Simulation summary

MgSnAs₂ in R3m, (11-20) slab, thickness t = 4.3 Å by DFT-PBEsol -> surface energy per unit area 0.46 J m-2
LaCuOSe in P4/nmm, (100) slab, thickness t = 8.0 Å by vdW-DF-C09 -> surface energy per unit area 1.09 J m-2
Ta₂WCo₉ in R-3m, (0001) slab, thickness t = 6.1 Å by DFT-PBEsol -> surface energy per unit area 3.15 J m-2
InBP₂ in R3m, (11-20) slab, thickness t = 9.1 Å by DFT (LDA) (remark: doubtful: it includes the strain energy of another functional's geometry) -> surface energy per unit area 0.30 J m-2
cubic ScB₁₂, (001) slab, thickness t = 11.1 Å by PW91 (remark: doubtful: it includes the strain energy of another functional's geometry) -> surface energy per unit area 3.78 J m-2
NiCu₂ in Immm, (100) slab, thickness t = 3.7 Å by EAM (force field) -> surface energy per unit area 2.66 J m-2
rutile GeO₂ in P4₂/mnm, (100) slab, thickness t = 13.3 Å by PET-OMat-S (machine-learned potential) -> surface energy per unit area 0.83 J m-2
CoCuAl in F-43m, (110) surface, 7.7 Å film by EAM (force field) -> surface energy per unit area 0.51 J m-2
TaWO4 in Cmmm, (010) surface, 10.6 Å film by PET-OMAD-S (machine-learned potential) -> surface energy per unit area 1.62 J m-2
TiWNi₂ in P4/mmm, (110) slab, thickness t = 7.5 Å by SevenNet-l3i5 (machine-learned potential) -> surface energy per unit area 1.86 J m-2
SbTiO₃ in R3m, (11-20) slab, thickness t = 5.6 Å by MACE-MPA-0 (machine-learned potential) -> surface energy per unit area -0.06 J m-2
HfZrN2 in P-6m2, (11-20) surface, 4.7 Å film by DFT-r2SCAN -> surface energy per unit area 2.64 J m-2
CdZnO₂ in R3m, (11-20) slab, thickness t = 5.1 Å by PBEsol+D3 (remark: doubtful: it includes the strain energy of another functional's geometry) -> surface energy per unit area 1.21 J m-2
NbWO₄ in Cmmm, (100) slab, thickness t = 10.4 Å by PET-MAD-S 1.6 (machine-learned potential) -> surface energy per unit area 1.93 J m-2
MgCuAl₂ in Cmcm, (001) slab, thickness t = 10.6 Å by PET-OMat-S (machine-learned potential) -> surface energy per unit area 1.35 J m-2
LuCrO₃ in Pnma, (100) slab, thickness t = 11.0 Å by DFT-PBEsol (remark: not the ground state) -> surface energy per unit area 1.67 J m-2
FeB-type HfSi, (100) slab, thickness t = 6.9 Å by DFT-r2SCAN (remark: doubtful: it includes the strain energy of another functional's geometry) -> surface energy per unit area 2.53 J m-2
ferrite (Fe), (111) slab, thickness t = 4.9 Å by DFT-PBEsol (remark: doubtful: it includes the strain energy of another functional's geometry) -> surface energy per unit area 3.37 J m-2; vs experiment: Fe (δ, Im-3m): mean surface energy = 2.22 J/m² (high temperature, near melting point)
CuFe in R-3m, (11-20) surface, 4.9 Å film by CHGNet 0.3.0 (machine-learned potential) -> surface energy per unit area 1.50 J m-2
Mn₂AlB₂ MAB phase, (100) slab, thickness t = 7.2 Å by DFT-PBEsol -> surface energy per unit area 3.55 J m-2
wolframite InTaO₄ in P2/c, (001) slab, thickness t = 10.3 Å by SevenNet-0 (machine-learned potential) -> surface energy per unit area 1.13 J m-2
VGeSi in F222, (110) slab, thickness t = 8.2 Å by MACE-MPA-0 (machine-learned potential) -> surface energy per unit area 1.96 J m-2
rock-salt HfN in Fm-3m, (001) slab, thickness t = 9.1 Å by DFT-PBEsol (remark: doubtful: it includes the strain energy of another functional's geometry) -> surface energy per unit area 1.82 J m-2
Al₃InP₂Sb₂ in Cm, (010) slab, thickness t = 10.6 Å by DFT-PBEsol (remark: doubtful: it includes the strain energy of another functional's geometry) -> surface energy per unit area 0.69 J m-2